Q: What does r2SCAN+U+rVV10 give for Co6 O15 Ta2 Te2 in R32?
A: The magnetic moment is 0.00 μB per atom.

Q: What does DFT (r2SCAN) give for Ge2 Hf1 O6 in P-31m?
A: The static permittivity that screens a point charge is 18.0.

Q: What does hybrid DFT (HSE06) give for Cs1 H2 Rb1 S1 Se1 in P2_1/m?
A: The theoretical band gap is 3.90 eV.

Q: What does DFT (r2SCAN) give for Hg1 Ir2 Se4(111) in Fd-3m?
A: The surface energy is 0.81 J/m².

Q: What does DFT (r2SCAN) give for Mn1 Ru2 Te1 in Fm-3m?
A: The density is 10.51 g/cm³, the energy above competing phases is 289 meV/atom, the cohesive energy is 4.53 eV/atom and the states at Fermi level is 0.49 per eV per atom.

Q: What does DFT (r2SCAN) give for O12 Ta1 V3 Zn2 in P1?
A: The density is 5.34 g/cm³ and the cohesive energy is 5.70 eV/atom.

Task: estimate the DFT (r2SCAN) result for C1 Re2 Ta3(310) in P4_132.
Answer: surface energy 3.04 J/m²

Task: estimate the the RPA on parting layers (on PBEsol's orbitals, with r2SCAN+rVV10's spacing and relaxation) result for Zn(NH2)F in Pmm2.
Answer: exfoliation energy by the RPA 36.0 meV/Å²

Q: What does DFT (r2SCAN) give for KCuZrTeSe2 in C2/m?
A: The volume is 26.9 Å³ per atom.

Task: estimate the RPBE result for Al1 In1 Pd4(001) in P2_1/m.
Answer: adsorption energy of H by RPBE -0.21 eV

Q: What does DFT (r2SCAN) give for Al4 Be1 S13 Si2 Tl4 in I-4c2?
A: The density is 3.72 g/cm³, the energy above competing phases is 22 meV/atom and the cohesive energy is 4.08 eV/atom.

Task: estimate the r2SCAN+rVV10 result for the (10-17) surface of CsNdSe2 in R-3m.
Answer: surface energy 0.47 J/m²

Task: estimate the DFT (r2SCAN) result for Co1 Cs3 Fe1 N4 W1 in P-1.
Answer: formation energy -0.32 eV per atom

Task: estimate the DFT (r2SCAN) result for Cd4 S1 Te3(102) in I-42m.
Answer: surface energy 0.29 J/m²

Task: estimate the hybrid DFT (HSE06) result for Ca1 Mg1 Sn1 Te3 in P3m1.
Answer: theoretical band gap 1.18 eV

Task: estimate the r2SCAN+rVV10 result for Cd4 S3 Te1 in R3m.
Answer: density 5.14 g/cm³, energy above competing phases 39 meV/atom and cohesive energy 2.81 eV/atom

Task: estimate the hybrid DFT (HSE06) result for Mn3 O18 Te3 Y2 in R32.
Answer: theoretical band gap with spin-orbit coupling 4.08 eV

Task: estimate the the study of a magnetic slab (r2SCAN) result for Cu1 Mn1 S2 in Cm.
Answer: rise of the most magnetic element's moment at the face 0.10 μB

Task: estimate the DFT (r2SCAN) result for Ga1 O6 Sn1 Ta1 in P4_2nm.
Answer: Fröhlich coupling α of the electrons 1.96, binding of the electrons' large polaron 161.6 meV, mass of the electrons' large polaron 1.012 mₑ, Fröhlich coupling α of the holes 2.93, binding of the holes' large polaron 246.6 meV and mass of the holes' large polaron 3.083 mₑ

Q: What does DFT (r2SCAN) give for Ca5 In2 Ir1 in I4/mcm?
A: The formation energy is -0.43 eV per atom.

Task: estimate the DFT (r2SCAN) result for B2 Bi1 Sc2 in P-6m2.
Answer: bulk modulus 113 GPa

Q: What does DFT (r2SCAN) give for ReIrAl3 in P4/mmm (remark: the magnetic order is undecided)?
A: The magnetic moment is 0.09 μB per atom.

Q: What does derived from HSE06, and from the study of self-trapping (r2SCAN, with the carrier's self-interaction removed), with any spin-orbit correction give for O6 Tl1 Y3 in R-3?
A: The theoretical band gap, with any spin-orbit shift, less the depth of the self-trapped electron's level is 1.86 eV.

Q: What does derived from HSE06, and from the study of self-trapping (r2SCAN+rVV10, with the carrier's self-interaction removed), with any spin-orbit correction give for F23 In1 K8 Mg7 O1 in P4mm?
A: The theoretical band gap, with any spin-orbit shift, less the depth of the self-trapped hole's level is 3.11 eV.

Q: What does DFT (r2SCAN) give for Al1 P1(001) in P2/m?
A: The surface energy is 0.38 J/m².

Task: estimate the DFT (r2SCAN) result for Dy3SbO6 in I213 (remark: 4f moments left out).
Answer: magnetic moment 0.00 μB per atom

Task: estimate the hybrid DFT (HSE06) result for Mg1 Mn2 P2 in P-3m1.
Answer: theoretical least direct gap 1.74 eV

Task: estimate the r2SCAN+rVV10 result for orthorhombic MgGeN2 in Pna2_1.
Answer: magnetic moment 0.00 μB per atom

Task: estimate the hybrid DFT (HSE06) result for Ba1 Bi2 Mn2 in I4/mmm.
Answer: theoretical band gap 0.68 eV

Q: What does DFT (r2SCAN) give for a neutral v(Ag) center in Ag1 Sc1 Se4 Sn1 in Imma?
A: The change of the net moment by a vacancy is 0.00 μB.

Task: estimate the r2SCAN+rVV10 result for Cu4Al6P16S in Fd-3m.
Answer: theoretical band gap 0.00 eV

Q: What does DFT (r2SCAN) give for Hf6 N2 Te1 in C222_1?
A: The density is 12.85 g/cm³, the energy above competing phases is 75 meV/atom, the cohesive energy is 6.59 eV/atom and the states at Fermi level is 0.40 per eV per atom.